{"compound": "Ga4SnO8", "space_group": "C2/m", "method": "r2SCAN meta-GGA", "first-order pressure coefficient of the electronic gap [meV/GPa]": 49.9, "calculated hydrostatic deformation potential of the gap (dE_g/dlnV) [eV]": -7.83, "calculated aV (lowest direct gap) [eV]": -7.88, "bulk modulus [GPa]": 157}
{"compound": "Cu3ZnMn4O12", "space_group": "Im-3", "method": "r2SCAN+U", "electron effective mass m* [m_0]": 1.10}
{"compound": "CsIn2CrF6", "space_group": "Pnnm", "method": "r2SCAN+U", "Nv at 300 K [cm⁻³]": 3.5e+20, "separation of the two highest valence bands in the VBM spin channel [eV]": 0.00, "E_VBM − E_VBM(opposite spin) [eV]": 0.05}
{"compound": "Ir2GeSi", "space_group": "P2_1/m", "method": "r2SCAN meta-GGA", "closest Ir–Si contact distance [angstrom]": 2.39, "closest Ir–Ge contact distance [angstrom]": 2.49}
{"compound": "Zn2IBr3", "space_group": "Pmm2", "method": "r2SCAN + SOC", "SOC-induced valence-band spin splitting [meV]": 0.00, "valence-band spin-splitting coefficient α [eV Å]": 0.08, "conduction-electron spin splitting [meV]": 0.00, "SOC-induced spin-splitting parameter α (conduction band) [eV Å]": 0.07}
{"compound": "TaRh", "space_group": "P4/mmm", "method": "r2SCAN meta-GGA", "average interband contribution to Im(ε) in the 800–2500 nm range": 20}
{"compound": "LaRuAsO", "space_group": "P4/nmm", "method": "r2SCAN meta-GGA", "orbital-resolved DOS at EF for La 5d (eV⁻¹ per La atom)": 0.059, "orbital-resolved DOS at EF for La 4f (eV⁻¹ per La atom)": 0.013, "orbital-resolved DOS at EF for Ru 4d (eV⁻¹ per Ru atom)": 0.62, "orbital-resolved DOS at EF for As 4s (eV⁻¹ per As atom)": 0.003, "orbital-resolved DOS at EF for As 4p (eV⁻¹ per As atom)": 0.12, "orbital-resolved DOS at EF for O 2p (eV⁻¹ per O atom)": 0.011}
{"compound": "YPoI", "space_group": "Pmmn", "method": "r2SCAN+rVV10 shifted to the HSE06 gap", "calculated E_onset − Eg [eV]": 0.86, "direct optical absorption onset E_onset at 10 μm⁻¹ [eV]": 2.60, "589 nm absorption coefficient due to k-conserving transitions [per μm]": 0.049, "limiting efficiency of a 0.5-micrometre-thick solar cell based on the direct absorption spectrum [%]": 8.8}
{"compound": "K2SnP2O7", "space_group": "P21/c", "method": "r2SCAN meta-GGA", "per-atom electron population of the occupied P(3p) states": 1.1, "band center ε_3p − E_VBM of occupied P states [eV]": -5.58, "per-atom electron population of the occupied O(2p) states": 5.0, "band center ε_2p − E_VBM of occupied O states [eV]": -3.25}
{"compound": "FrCeCdSe3", "space_group": "Cmcm", "method": "r2SCAN+rVV10", "largest sphere-integrated spin magnetisation [μ_B]": 1.02, "stabilization energy of the best altermagnetic state over the best competing magnetic state [meV per magnetic atom]": -0.5}
{"compound": "AlCr4S8", "space_group": "F-43m", "method": "r2SCAN meta-GGA", "Re(ε) at 633 nm": 11, "imaginary part of the dielectric constant at a wavelength of 633 nm": 4.4}
{"compound": "Cs5BiO", "space_group": "Immm", "method": "r2SCAN+rVV10", "first-order pressure coefficient of the electronic gap [meV/GPa]": 294, "calculated hydrostatic deformation potential of the gap (dE_g/dlnV) [eV]": -3.10, "calculated aV (lowest direct gap) [eV]": -2.49, "bulk modulus [GPa]": 10.6}
{"compound": "Ag2Zn2Al3", "space_group": "C2/m", "method": "r2SCAN meta-GGA", "density of states at the Fermi level [per eV per atom]": 0.26}
{"compound": "Pt2SnS6", "space_group": "C2/m", "method": "HSE06 hybrid DFT", "calculated E_gap [eV]": 1.9}
{"compound": "YBiCu2O2S2", "space_group": "P4mm", "method": "r2SCAN meta-GGA", "ratio of bulk to shear moduli (K/G)": 2.31, "speed of sound (longitudinal) [km s⁻¹]": 4.69, "shear sound velocity [km s⁻¹]": 2.46, "Debye-averaged speed of sound [km s⁻¹]": 2.75, "TD [K]": 328, "minimal lattice thermal conductivity (k_min) [W/(m K)]": 0.86}
{"compound": "Se2O2F2", "space_group": "C2", "method": "HSE06 hybrid DFT", "calculated E_gap [eV]": 2.3}